Formula & Symmetry & System & Theory & Work function [eV] \\
\hline
MgNi$_{2}$Si$_{2}$ & Cmcm & (1 1 2) slab, spin-unpolarized & DFT (r2SCAN) & 4.57 \\
Mg$_{8}$Tl & C2/m & (1 1 0) slab & DFT (r2SCAN) & 3.79 \\
YCo$_{2}$Si$_{2}$ & I4/mmm & (1 0 3) slab, spin-unpolarized & DFT (r2SCAN) & 4.12 \\
Rh2ZnB & Cmcm & (041) surface & DFT (r2SCAN) & 4.42 \\
Rh$_{2}$Zn$_{3}$Sn$_{2}$ & P6$_{3}$/mmc & (0001) slab & DFT (r2SCAN) & 4.21 \\
Pd4GeSb & Pnma & (011) surface & RPBE & 4.35 \\
Sc$_{2}$AsTe & R-3m & (10-17) slab & DFT (r2SCAN) & 3.80 \\
Sc$_{4}$TaN$_{5}$ & Immm & (0 1 0) slab & r²SCAN+rVV10 & 2.21 \\